Q: What does transition-state theory on optB88-vdW//r²SCAN+rVV10 give for the reaction Mo(NtBu)2(NMe2)2 → Mo(NtBu)2(NMe2)* + NMe2* (Mo(NtBu)2(NMe2)2 = bis(tert-butylimido)bis(dimethylamido)molybdenum) at a full inhibitor layer of trimethoxy(propyl)silane (bound by Si(nPr)(OMe)3 → SiC5H13O2* + CH3O*; 1.7 per nm²) on bare TiN(100) slab (1.78 nm² cell, gas at 10 Pa) (remark: not checked against measurements; a product has no bond to the surface, and might desorb; its electronic state is in doubt; the product can fall back, so it assumes a further step that takes 1 s; with estimated vibrations)?
A: The log10 of the net rate per site in s⁻¹, ignoring competing reactions (150 °C) is -22.4, the log10 of the net rate per site in s⁻¹, ignoring competing reactions (250 °C) is -19.6 and the log10 of the net rate per site in s⁻¹, ignoring competing reactions (350 °C) is -18.9.

Q: What does PBEsol + Boltzmann transport with a constant mean free path give for As₂Cu₄Sr (R-3m, No. 166) (r2SCAN structure) (remark: the same calculation in r2SCAN missed its lab check)?
A: The apparent carrier density from the size of the mean Hall coefficient at 295 K is 4.78 ×10²² cm⁻³ and the Hall mobility at 295 K per nm of mean free path is 0.502 cm²/(V s).

Q: What does ωB97X-D3(BJ) give for the product complex of the vapor-phase ligand redistribution SiHCl₃ + Al(C₂H₅)₃ → SiCl₃CH₂CH₃ + AlH(C₂H₅)₂ (singlet)?
A: The Si-H distance (bond that the reaction breaks) is 4.83 Å, the Si-H Mayer bond order (bond that the reaction breaks) is 0.00, the Al-C distance (bond that the reaction breaks) is 4.60 Å, the Al-C Mayer bond order (bond that the reaction breaks) is 0.00, the Si-C distance (bond that the reaction forms) is 1.84 Å and the Si-C Mayer bond order (bond that the reaction forms) is 1.15.

Q: What does r²SCAN-D4//ωB97X-D3(BJ) give for the gas-phase dissociative electron attachment e⁻ + MoCp2Cl2 → MoCp2Cl + Cl⁻ (remark: not checked against measurements)?
A: The thermochemical threshold energy at 0 K is -0.62 eV.

Task: estimate the DFT (LDA) result for tetragonal (P42/nmc) Hf0.5Zr0.5O2 with Sn on 6.25% of the cation sites (clamped to the polar phase's (001) plane at 0% biaxial strain, in its own lowest orientation, one quasi-random Hf15Zr15Sn2O64 cell) (remark: not checked against measurements).
Answer: mean optical permittivity 5.34

Q: What does r²SCAN + T-matrix and Boltzmann transport give for Ge on Al's site in wurtzite AlN (P63mc) (charge +1, no free-carrier scattering, 1e20 defects/cm³) (remark: this method missed its lab check on dopants that give free carriers; the defect's scattering is probably a little low)?
A: The lattice thermal conductivity at 300 K (perpendicular to c) is 192 W/(m K) and the lattice thermal conductivity at 300 K (along c) is 186 W/(m K).

Task: estimate the DFT (PBEsol) result for polar orthorhombic (Pca21) HfO₂ with Sr on 6.25% of the cation sites and compensating vacancies on 3.12% of the O sites ((111) film at +2% biaxial strain, one quasi-random Hf30Sr2O62 cell, single domain, axis 1 the long one and 3 along the polarization as counted from fluorite) (remark: not checked against measurements; the polar phase is strongly distorted).
Answer: piezoelectric constant d33,f of a clamped film (along its normal) 2.27 pm/V

Task: estimate the LAK + Boltzmann transport result for C54 TiSi2(001) with one adsorbed C atom per cell (157 Å² surface cell, with a the shortest axis and c the longest) (remark: the same calculation in r2SCAN missed its lab check on pure metals; the bare face reconstructs in this cell).
Answer: diffuseness 1 - p of electron scattering (share of drift momentum lost, 0 if specular) 0.491, added resistivity times thickness per surface of a thick film (averaged over current directions) 8.03 μΩ cm nm, added resistivity times thickness per surface of a thick film (current along [100]) 8.06 μΩ cm nm, added resistivity times thickness per surface of a thick film (current along [010]) 8.01 μΩ cm nm, diffuse-scattering cross-section per defect 35.4 Å² and rise in resistivity times thickness over the clean surface's, scaled to one defect per nm² 5.79 μΩ cm nm

Task: estimate the r²SCAN-D4//ωB97X-D3(BJ) result for the gas-phase dissociation HfCl2(NEtMe) → HfCl2 + NEtMe (remark: not checked against measurements).
Answer: bond dissociation energy at 0 K 4.13 eV

Task: estimate the transition-state theory on rev-vdW-DF2//r²SCAN+rVV10 result for the reaction [C5HF6O2]* + HfCl4 → Cl* + [C5HF6O2]HfCl3* at a full inhibitor layer of hexafluoroacetylacetone (enol) (bound by Hhfac → C5HO2F6* + ½ H2; 2.7 per nm²) on pristine Cu(111) (1.48 nm² cell, gas at 10 Pa) (remark: not checked against measurements; a higher saddle may lie on the way; a product has no bond to the surface, and might desorb; from a constrained structure, not a true saddle; the top may be a constrained point on the way into the layer; with estimated vibrations).
Answer: log10 of the reverse rate constant in s⁻¹ (250 °C) -4.3

Q: What does ωB97M-V/SMD//B3LYP-D4 with no outer waters give for the reaction [TaO(OH)₃(H₂O)₂] + C₁₀H₁₆N₂O₈ ⇌ [Ta(C₁₀H₁₂N₂O₈)(OH)(H₂O)] + 4 H₂O in aqueous solution (ligand, in any protonation state: ethylenediaminetetraacetate) (remark: not checked against measurements, and ωB97M-V/SMD's mean absolute error on binding constants is 8.1 log units)?
A: The log10 of the equilibrium constant at 25 °C is 20.7 and the standard Gibbs energy of reaction at 25 °C is -118.3 kJ/mol.

Q: What does r²SCAN-D4//ωB97X-D3(BJ) give for the gas-phase abstraction GaF3 + CH3 → GaF2 + CH3F (remark: the same calculation in ωB97M-V missed its lab check on activation energies)?
A: The activation enthalpy at 298 K (from separated reactants, doublet path) is 81.6 kJ/mol.

Q: What does r²SCAN+rVV10//rev-vdW-DF2 give for adsorbed SiO on Si-terminated tetragonal MoSi₂(112) (remark: the same calculation in rev-vdW-DF2 missed its lab check; the surface itself rearranges)?
A: The adsorption energy (negative if bound) is -2.80 eV and the formation energy (against H2O(g), SiH4(g) and H2(g)) is -1.05 eV.

Q: What does rev-vdW-DF2 give for the elementary step Rh(CH₂CHCHCH₂)* + * → Rh(CH₂CHCCH₂)* + H* on Rh(111)?
A: The C-H distance in the transition state (breaking bond) is 1.53 Å, the magnitude of the transition state's imaginary frequency (rigid slab) is 756 cm-1, the net Bader charge on the adsorbate in the transition state is -0.05 e and the zero-point correction to the forward barrier is -0.16 eV.

Task: estimate the LAK ΔSCF on r²SCAN geometries result for an O atom (neighbours In at 2.09 Å (which has 4 O), In at 2.16 Å (6 O), In at 2.17 Å (6 O), In at 2.39 Å (6 O)) in amorphous InGaZnO4 (cooled at 3 K/ps) (defect-free, quenched sample 3) (remark: not checked against measurements; a learned potential made the glass).
Answer: core-level O 1s binding-energy shift (relative to its element's mean in the defect-free film) -0.43 eV

Q: What does hybrid DFT (HSE06) give for interstitial O in a stack of amorphous SiO2 between TiN(001) electrodes with 1.7 more O per nm² (2.0 Å from the electrode's outer plane at interface 1, 8.6×10¹³ per cm²) (remark: one site in one model)?
A: The number of Bader electrons that the electrode gains from the defect is -1.14 and the Bader charge of the O atom is -1.30 e.

Task: estimate the DD-r²SCAN result for interstitial O in monoclinic gallia (in its lowest form at each charge) (remark: not checked against measurements).
Answer: transition level above valence band (+1/0) 2.10 eV, pressure coefficient of the transition level's height above the valence band (+1/0) -5 meV/GPa and pressure coefficient of the transition level's depth below the conduction band (+1/0) 49 meV/GPa

Q: What does HSE06 on r²SCAN geometries give for an O atom (bonded to 4 In at 2.12 to 2.26 Å) in amorphous oxide with a metal composition of In:Ga:Zn = 2:2:1 (defect-free, quenched sample 2) (remark: such values missed their lab check; a learned potential made the glass)?
A: The quadrupole coupling C_Q of ¹⁷O is -3.16 MHz.

Task: estimate the hybrid DFT (HSE06) result for a Cu interstitial in monoclinic hafnium dioxide (charge 0, spin 1/2, about C1 symmetry, nucleus: O with 1 Cu at 1.96 Å and 3 Hf at 2.11 to 2.16 Å, 1.96 Å from the atom with the most spin) (remark: this charge is never the stable one).
Answer: principal ¹⁷O hyperfine value (smallest in size) -16.5 MHz, principal ¹⁷O hyperfine value (middle in size) -16.8 MHz, principal ¹⁷O hyperfine value (largest in size) -49.9 MHz and core-polarization part of the isotropic ¹⁷O hyperfine coupling 8.85 MHz

Task: estimate the r²SCAN+rVV10 result for zinc blende Al₀.₆₇Sc₀.₃₃N with O on 12.5% of the anion sites and compensating vacancies on 4.17% of the cation sites (stress-free, one quasi-random Al30Sc16N42O6 cell).
Answer: mean Bader charge of Sc 1.89 e, mean Bader charge of Al 2.49 e, mean Bader charge of N -2.27 e and mean Bader charge of O -1.62 e

Q: What does RPBE on r²SCAN+rVV10 geometries give for one Mn atom on a substrate-free InSe single layer with an isolated Se vacancy in the uppermost Se plane (remark: not checked against measurements; a trap on the path costs more to leave; from below, a trap on the path costs more to leave; leaving the opening costs more)?
A: The barrier to pass through the sheet from where it lands (from above) is 0.71 eV and the barrier to pass through the sheet from where it lands (from below) is 0.13 eV.

Task: estimate the r²SCAN+rVV10 result for a short-circuited Pt(001)/PbTiO₃(001)/Pt(001) capacitor with a tetragonal P4mm film (17 cation planes thick, ending in PbO, at -1% biaxial strain, fcc Pt strained to fit the film, abrupt single-domain model, planes counted from the interface that the polarization points away from) (remark: not checked against measurements).
Answer: density of states at the Fermi level in cation plane 13 4.8e-05 per eV per cation, density of states at the Fermi level in cation plane 14 0.00037 per eV per cation, density of states at the Fermi level in cation plane 15 0.0014 per eV per cation, density of states at the Fermi level in cation plane 16 0.0089 per eV per cation and density of states at the Fermi level in cation plane 17 0.062 per eV per cation

Q: What does hybrid DFT (HSE06) give for a Ti interstitial in 4H-silicon carbide (P6₃mc, No. 186) (4H polytype, charge +2, spin 1, about C3v symmetry, nucleus: Si with 4 C at 1.84 to 1.97 Å and 1 Ti at 2.52 Å, 2.52 Å from the atom with the most spin, mean of 3 alike)?
A: The net spin on the atom (in its Voronoi cell) is 0.024 electrons, the net s spin on the atom (in its PAW sphere) is -0.002 electrons, the net p spin on the atom (in its PAW sphere) is -0.005 electrons and the net d spin on the atom (in its PAW sphere) is 0.013 electrons.

Task: estimate the CCSD(T)//ωB97X-D3(BJ) result for the gas-phase dissociative ionization e⁻ + EtSH → C2H5⁺ + SH + 2 e⁻ (parent molecule: ethanethiol) (remark: not checked against measurements).
Answer: thermochemical threshold energy at 0 K 11.19 eV